Simulation summary

binary-encounter-Bethe (BEB) theory on Hartree-Fock orbitals with an ωB97M-V threshold gives gaseous Co(tBu-dad)2 (name: bis(1,4-di-tert-butyl-1,4-diazabutadiene)cobalt) (remark: not checked against measurements; its ionization threshold is unsure; spin-contaminated) a total electron-impact ionization cross section at 8 eV of 0.946 Å², a total electron-impact ionization cross section at 10 eV of 1.90 Å², a total electron-impact ionization cross section at 12 eV of 3.16 Å², a total electron-impact ionization cross section at 15 eV of 7.46 Å², a total electron-impact ionization cross section at 20 eV of 19.7 Å² and a total electron-impact ionization cross section at 30 eV of 38.7 Å².